DFT results

Compound & Space group & Case & Method & Remark & Result \\
\hline
3R-CNb2S2 & - & r2SCAN structure & HSE06 + Boltzmann transport with a constant mean free path & not checked against measurements; without dispersion, so weakly bound layers or chains may lie too far apart & Δρ_⊥/ρ_0 (orbital, averaged over three axes, Bλ = 100 T·nm) 1.5 %; Δρ_⊥/ρ_0 (orbital, averaged over three axes, Bλ = 1000 T·nm) 54 %; orbital Δρ/ρ (B ∥ I, three-axis average, Bℓ = 100 T nm) 0.78 %; orbital Δρ/ρ (B ∥ I, three-axis average, Bℓ = 1000 T nm) 21 % \\
gaseous Cr(OAc)3 & - & - & PBE0-D3(BJ) & - & coordination bond length Cr-O, central atom to ligand 1.995 Å; q(Cr) of the central atom, IAO 1.50 e; q(Cr) of the central atom from Bader analysis 1.89 e \\
Si2H6 adsorbed on TiN(111), with a full layer of NH in the places of the next N & - & coverage 1.08 per nm², intact & rev-vdW-DF2 & not checked against measurements; an idealized termination & energy of adsorption, negative when adsorption is favorable -0.29 eV \\
silicon-I & - & (O_i + F_i) complex, charge -1, Cs symmetry, atom: the defect's O, with 2 Si as neighbours & DFT (r2SCAN) & - & angle between two O–Si bonds at the central oxygen atom 132 degrees \\
Ruddlesden-Popper phase Sr3Ti2O7 with 1 Hf substituted for Ti in a cell of 2 formula units & - & stress-free, space group C2, the ideal Ruddlesden-Popper cell's axes a ≤ b & r2SCAN+rVV10 & not checked against measurements & lattice parameter a 3.924 Å; b-axis length 3.924 Å; cell length c 20.587 Å; unit-cell volume per formula unit (V/Z) 158.50 Å³; average bond angle at anions shared by neighboring octahedra 172.0 degrees \\
short-circuited Ru(0001)/Pca2_1-Hf0.5Zr0.5O2(111)/Ru(0001) heterostructure & - & 6 cation planes thick, ordered alloy, hcp Ru strained to fit the film, abrupt single-domain model, polarization counted from cubic fluorite, with Si in place of all the outermost cations at its top interface, at the top electrode & PBEsol with a finer k-mesh on r2SCAN+rVV10 geometries & the same calculation in r2SCAN+rVV10 missed its lab check; includes any change in the interface's bonding & change in electron Schottky barrier height on polarization reversal (P away from minus toward the electrode) -0.61 eV \\
the gas-phase dissociative ionization e⁻ + Al(vinyl)Cl2 → AlCl2 + C2H3⁺ + 2 e⁻ & - & - & r2SCAN-D4//ωB97X-D3(BJ) & not checked against measurements & thermochemical onset at 0 K 12.38 eV \\
gaseous Fe(CO)3⁻ & - & anion of: tricarbonyliron & ωB97M-V//ωB97X-D3(BJ) & a ground state's spin is unsure & ground-state spin multiplicity (2S + 1) 2 \\
InGaZnO4 (amorphous, low density, 4.75 g/cm³) & - & Ga atom (bonded to 4 O; 3.48 Å from the defect) at interstitial H (charge +1; as a hydroxyl; nearest metals Zn at 2.4 Å, Ga at 2.5 Å, Zn at 2.7 Å, Zn at 3.3 Å and Zn at 3.3 Å) & DFT (r2SCAN) & not checked against measurements; a learned potential made the glass; includes a lasting rearrangement of the glass; without the cell's charged background, about 0.2 eV higher per unit of positive charge; with the core hole its sign may differ & Ga 1s binding energy shift in the initial-state approximation, relative to the Ga mean in the pristine film 0.17 eV; Ga 1s BE shift (initial state only, same atom, defective minus pristine) -0.20 eV \\
MgO & Fm-3m & vacancy of Mg next to a vacancy of O, charge -1, spin 1/2, about C4v symmetry, nucleus: O with 6 Mg at 2.09 to 2.14 Å, 2.09 Å from the atom with the most spin, mean of 4 alike & hybrid DFT (HSE06) & - & atomic p spin population ρ_p (PAW sphere) 0.016 electrons \\
a-SiO2 with an OH site density of 4.1 sites/nm² & - & reaction O-H* + HfCl4 → O-HfCl3* + HCl at a full inhibitor layer of CF3COOH (bound by CF3COOH + OH* → C2O2F3* + H2O; 3.4 per nm²), 1.45 nm² cell, gas at 10 Pa & transition-state theory on HSE06-D3(BJ)//r2SCAN+rVV10 & not checked against measurements; one patch of a glass that a learned potential made; the slab has a lower form; with estimated vibrations & log10 of the site-normalized net reaction rate in s⁻¹ at 150 °C, with competing channels neglected -10.7; log10 of the site-normalized net reaction rate in s⁻¹ at 250 °C, with competing channels neglected -8.8; log10 of the site-normalized net reaction rate in s⁻¹ at 350 °C, with competing channels neglected -7.5 \\
beta-silicon nitride & - & Li_i, with the pure elements as reservoirs & r2SCAN with HSE06 band edges & a lower state may be missing; not checked against measurements & formation energy with the Fermi level at midgap -0.12 eV; ground-state defect charge for E_F − E_V = E_g/2 1 e \\
gas-phase reaction InH2(NHtBu) → InH + tBuNH2 & - & - & transition-state theory on r2SCAN-D4//PBE0-D3(BJ) & not checked against measurements & log10 k∞ (s⁻¹) at 200 °C -6.2; log10 k∞ (s⁻¹) at 300 °C -2.8; log10 k∞ (s⁻¹) at 400 °C -0.4 \\
wurtzite gallium nitride & P6_3mc, #186 & P_Ga, charge +2, no free-carrier scattering, 1e20 defects/cm³ & PBEsol (partly with r2SCAN force constants) + T-matrix and Boltzmann transport & the same calculation in r2SCAN missed its lab check on dopants that give free carriers; the defect's scattering is probably a little low & average phonon-defect scattering rate at 1 THz 0.026 ns⁻¹; average phonon-defect scattering rate at 1.5 THz 0.14 ns⁻¹; average phonon-defect scattering rate at 2 THz 0.49 ns⁻¹; average phonon-defect scattering rate at 3 THz 3.2 ns⁻¹; average phonon-defect scattering rate at 4 THz 18 ns⁻¹; average phonon-defect scattering rate at 6 THz 76 ns⁻¹ \\
second intermediate in the aqueous cleavage of the Ge-O bond of GeH2(SiH3)-OH (a cluster model of SiGe) by F⁻ & - & 3 further explicit waters, etchant at 1 mol/L, associative path; at this point: adduct & ωB97M-V/SMD//B3LYP-D4 & - & Ge(central)–O(leaving) Wiberg index 0.25; IAO-derived charge of the germanium center 0.69 e; partial charge on the leaving oxygen from intrinsic atomic orbital analysis -0.79 e; Wiberg bond index (WBI) for the new Ge-F bond 0.45 \\
amorphous HfO2 with 6.7 OH per nm² & - & (cyclopentadienyl)tris(dimethylamido)hafnium adsorbed on a full inhibitor layer of hexafluoroacetylacetone (enol) (bound by Hhfac + OH* → C5HO2F6* + H2O; 2.5 per nm²), 1.19 nm² cell & transition-state theory on r2SCAN+rVV10 & not checked against measurements; one patch of a glass that a learned potential made; with estimated vibrations & Arrhenius activation energy E_a,des for desorption of the intact molecule, T = 250 °C 0.63 eV; log10 of the desorption prefactor of the molecularly adsorbed species in s⁻¹ at 250 °C 19.1; log10 of the molecular desorption rate constant in s⁻¹ at 150 °C 11.6; log10 of the molecular desorption rate constant in s⁻¹ at 250 °C 13.0 \\
bare W(110) & - & surface W atom (bonded to 10 W, and to Cl of the adsorbate; 0.1 Å above the adsorbate-free surface's top heavy atom) beside intact adsorbed HCl, coverage 0.88 per nm² & RPBE ΔSCF on r2SCAN+rVV10 geometries & its lab check passed, but had no case like this; at best metastable, as a reacted form is lower & W 4f7/2 core-level binding energy (CLBE, Fermi-level reference, aligned to one measured peak) 31.27 eV; W 4f7/2 binding energy shift relative to the substrate peak -0.12 eV \\
unsupported 4-cation-layer (100) slab cleaved from ferroelectric o-ZrO2 (Pca21) & - & polar axis c, bare & one-shot HSE06 on r2SCAN+rVV10 orbitals and geometries & not checked against measurements; it may have no barrier to the lower form; only metastable; the k-mesh can miss a band edge & electron affinity E_ea of the termination with the higher vacuum energy, using the bulk conduction band edge 3.19 eV; χ (bulk CBM, lower-E_vac side) 2.85 eV \\
the gas-phase reaction Al(CH3)3 + SiH(OSiH3)3 → Al(Si(OSiH3)3)(CH3)2 + CH4 & - & second reactant: a molecular model of a hydride; surface modeled: silica & transition-state theory with Eckart tunneling on ωB97M-V//ωB97X-D3(BJ) & not checked against measurements & common logarithm of the limiting high-pressure reaction probability per collision at 100 °C -25.4; common logarithm of the limiting high-pressure reaction probability per collision at 200 °C -21.3; common logarithm of the limiting high-pressure reaction probability per collision at 300 °C -18.5; common logarithm of the limiting high-pressure reaction probability per collision at 400 °C -16.5 \\
Ti–Rb pair (neutral atoms, isolated) & - & lowest electronic state found, relative to the separate atoms & scalar-relativistic LDA & not checked against measurements & interaction potential at an internuclear distance of 0.6 Å 805.4 eV; interaction potential at an internuclear distance of 0.7 Å 496.0 eV; interaction potential at an internuclear distance of 0.8 Å 312.3 eV; interaction potential at an internuclear distance of 0.9 Å 197.5 eV; interaction potential at an internuclear distance of 1 Å 127.8 eV; interaction potential at an internuclear distance of 1.1 Å 84.56 eV \\
tungsten disilicide (WSi2) & I4/mmm, #139 & C randomly substituted for Si, 5.8 per 100 lattice sites, or 9% of the Si sites & DFT-PBEsol & many defects may have changed form on relaxing; some light atoms bonded to each other & smallest nearest-neighbour separation between carbon atoms 1.41 Å; shortest C–W distance 2.16 Å; shortest C–Si distance 1.93 Å; smallest nearest-neighbour separation between tungsten atoms 2.96 Å; shortest W–Si distance 2.44 Å; smallest nearest-neighbour separation between silicon atoms 2.50 Å \\
gaseous Co(NH2)2 & - & name: diamidocobalt & B2GP-PLYP-D3(BJ)//ωB97X-D3(BJ) & not checked against measurements & VIE 8.46 eV; adiabatic ionization energy (AIE) 7.76 eV \\
alpha-alumina & - & C_O, charge +4, C relaxed off the site, like an interstitial beside a vacancy & DFT (r2SCAN) & - & length of each of the 2 shortest C–O contacts, counting neighbors of C and of its unrelaxed position 1.33 Å; C–O stretching force constant for the 2 nearest O atoms among the neighbors of C and of its initial site 28.9 eV/Å²; length of each of the 2 shortest C–Al contacts, counting neighbors of C and of its unrelaxed position 2.81 Å; C–Al stretching force constant for the 2 nearest Al atoms among the neighbors of C and of its initial site 0.6 eV/Å²; interatomic distance between C and the 3rd through 4th nearest of the aluminum atoms neighboring it or its unrelaxed position 2.88 Å; stretching constant k(C–Al) for the 3rd–4th nearest Al among atoms neighboring C or its starting site 0.5 eV/Å² \\
threefold-coordinated C atom on a top-layer Si site (three C neighbors, one dangling bond) near the polar 4H-SiC/SiO2 interface in model 4 & - & 0.9 Å into the 4H-SiC from interface 1, the Si face, (0001), of 4H-SiC against SiO2, total charge +1, reaction: C-H + H on an anion → bare C + H2 & DFT (r2SCAN) & one path at one site in one model; the reactants have a lower arrangement; the same calculation in HSE06 missed its lab check & energy of the initial state relative to the neutral dangling bond alone, H2 in the gas and a hole at the valence edge of 4H-SiC -1.81 eV \\
F occupying the oxygen site in amorphous 10:1:1 In-Ga-Zn oxide & - & at an O site originally bonded to Ga at 1.86 Å, In at 2.18 Å, In at 2.24 Å, In at 2.28 Å & DD-PBE0 & a learned potential made the glass; not checked against measurements; one site in one model; includes a lasting rearrangement of the glass & reaction energy for filling the oxygen vacancy with ½F2 (charge state 0 → +1, Fermi level at the CBM, negative if favorable) -4.58 eV; reaction energy for filling the oxygen vacancy with ½F2 (charge state +2 → +1, Fermi level at the CBM, negative if favorable) -4.79 eV \\
Cs–Bi pair (neutral atoms, isolated) & - & lowest electronic state found, relative to the separate atoms & scalar-relativistic Hartree-Fock & not checked against measurements & interaction potential at an internuclear distance of 0.9 Å 644.0 eV; interaction potential at an internuclear distance of 1 Å 416.1 eV; interaction potential at an internuclear distance of 1.1 Å 274.5 eV \\
H-covered Al(110) at a coverage of 2.2 H atoms/nm², starting from the clean surface & - & 0.90 nm² cell & RPBE//r2SCAN+rVV10 & r2SCAN+rVV10 missed its lab check on level shifts & work function Φ 4.41 eV; work function shift with respect to the unmodified surface 0.38 eV \\
Σ99(771)[1-10] symmetric tilt GB in fcc Ag & - & - & DFT (r2SCAN) & not checked against measurements; a lower structure may exist; may depend on the cell's size & W_sep (work of separation) 1.82 J/m2 \\
bare Ru(0001) & - & Mo atom (in ClMoO2; bonded to 2 O and Cl, and to Ru of the surface) of the adsorbed product of the step MoO2Cl2 → MoO2Cl* + Cl*, coverage 0.99 per nm² & RPBE ΔSCF on r2SCAN+rVV10 geometries & not checked against measurements; the product may have lower forms; less sure for a transition metal in a compound & binding-energy shift ΔE_B of the Mo 3d5/2 level from that of Mo bound to 2 O and 2 Cl in gaseous MoO2Cl2 after addition of the adsorbate-free surface's work function φ -5.04 eV \\
Ar–Tc pair (neutral atoms, isolated) & - & lowest electronic state found, classical scattering by the repulsive part of the potential, by centre-of-mass energy & scalar-relativistic PBE0 & not checked against measurements & cross section for momentum transfer at an energy of 100 eV 3.96 Å²; cross section for momentum transfer at an energy of 300 eV 2.42 Å²; cross section for momentum transfer at an energy of 1000 eV 1.26 Å²; cross section for momentum transfer at an energy of 3000 eV 0.613 Å² \\
one N atom on free-standing pristine monolayer h-BN & - & - & r2SCAN+rVV10 & r2SCAN+rVV10 missed the one such barrier measured; bonds of the sheet break open; changing places with one of the sheet's atoms may be far easier; changing places with one of the sheet's atoms is probably far easier & E_TS for permeation (relative to the free atom) 2.36 eV; energy relative to ½ N2 (at the transition state for passing through) 7.14 eV \\
wurtzite AlN containing 16.7 at.% lanthanum relative to total cations & - & (0001) film at +3% biaxial strain, one quasi-random Al40La8N48 cell, lowest unconstrained path found for polarization reversal in 48 formula units & r2SCAN+rVV10 & not checked against measurements & polarisation switching barrier 36.4 meV per formula unit \\